Calculated properties

We ran PBEsol on r²SCAN geometries on Cd dissolved in Ta₂N (ditantalum nitride) (space group P3̄1m) (chemical-potential range limited by precipitation of the pure elements or by vacancies forming spontaneously, without other compounds as competing phases) (remark: the same calculation in r2SCAN missed its lab check) and found that its activation energy for Ta-vacancy-mediated diffusion at equilibrium under Ta-rich conditions, referenced to the most stable site is 6.33 eV and its activation energy for Ta-vacancy-mediated diffusion at equilibrium under N-rich conditions, referenced to the most stable site is 4.75 eV. When dissolved Ni in TaN (space group P-62m) (rich limits set by the pure elements or spontaneous vacancies, ignoring other compounds) is calculated with RPBE on r²SCAN geometries (remark: the same calculation in r2SCAN missed its lab check; may not be converged with the cell's size; this route is in doubt), the activation energy for Ta-vacancy-mediated diffusion at equilibrium under Ta-rich conditions, referenced to the most stable site is 5.32 eV and the activation energy for Ta-vacancy-mediated diffusion at equilibrium under N-rich conditions, referenced to the most stable site is 3.35 eV.